Simulation summary

Formula	Space group	Case	Method	Remark	Result
(010)-oriented Pd1 Si2 Y2 surface	C2/m	Pd1 Si2 Y2 termination above Pd1 Si2 Y2	r²SCAN	-	scalar surface stress ½ Tr f (positive if tensile) 1.1 N/m
Pt3 Se8 Ta2	Pbam	Pt_{i} center	r2SCAN with HSE06 band edges	-	number of unpaired electrons (q = +1) 1; number of unpaired electrons (q = 0) 0.00
(10-10)-oriented Pb1 Se1 surface	P63mc	Se termination above 2 Pb, from the bulk band edges	r2SCAN+rVV10	-	valence band maximum below the vacuum level 4.68 eV
(01-1)-oriented Ag3 Cu3 P2 S8 surface	P1	Ag termination above S and, on the other side, AgS termination above AgS and Cu	r²SCAN	-	average surface energy 0.19 J/m²; isotropic part of the mean tensile surface stress -0.1 N/m
ScNi2P2	I4/mmm	(103) surface, ending in Ni over P	r²SCAN	-	E_vac − EF 4.31 eV
MgZrZn3	Cmcm	(010) surface, ending in Mg over Zn	r²SCAN	-	out-of-plane displacement of outer magnesium atoms (positive away from the slab centre) -0.06 Å
(10-1)-oriented Au1 Pd1 Y2 surface	P21/m	Pd termination above Y	r²SCAN	-	surface energy γ 1.29 J/m²
Li4Ca2MgSi2N6	C2/m	C on N's site, site 4i at 0.38 0 0.69	r2SCAN with HSE06 band edges	-	full width at half maximum of the emission band at 300 K for electron capture at charge 0 0.60 eV
(0001)-oriented S3 Sb4 surface	R-3m	Sb termination above Sb and S	r2SCAN+rVV10	-	E_vac − EF 4.90 eV
alpha-B6O	-	N_{O} center	r2SCAN with HSE06 band edges	further charges may be stable	PL FWHM (300 K, hole capture, initial charge -1) 0.29 eV
MgGeAs2	I-42d	interstitial Ge, in the growth that favours it most	r2SCAN with HSE06 band edges	further charges may be stable	ΔHf (EF = E_VBM + Eg/2) 3.07 eV
B-type Sc2O3	-	V_{Sc} center, site 4i at 0.19 0 0.14, in the growth that favours it most	r2SCAN with HSE06 band edges	further charges may be stable	ΔEf(q = -3) with the Fermi energy at the VBM 8.86 eV
Cu7 Mn1	Fm-3m	Cu_{i} migration, path: the easiest	r2SCAN on a learned potential's paths	-	barrier height for migration 0.09 eV
polar orthorhombic HfO2	Pca21	Y_{Hf}-Y_{Hf} pair	HSE	the host may rearrange around Y_Hf–Y_Hf(+1); the host may rearrange around Y_Hf(+1)	complex binding energy for Y_{Hf}^{0} + Y_{Hf}^{+} → (Y_{Hf}–Y_{Hf})^{+} (> 0 is attractive) 0.35 eV
(10-110)-oriented C4 O1 Ti5 surface	R-3m	C4 O1 Ti5 termination above C4 O1 Ti5	r²SCAN	-	scalar surface stress ½ Tr f (positive if tensile) 3.4 N/m
YBiO4	P2/c	Mg on Y's site	DD-RSH-CAM	further charges may be stable	(2+/3+) triple donor level above the valence band 1.74 eV; (2+/3+) triple donor level below the conduction band 1.30 eV; (-/2+) transition level above the valence band 1.75 eV; (-/2+) transition level below the conduction band 1.29 eV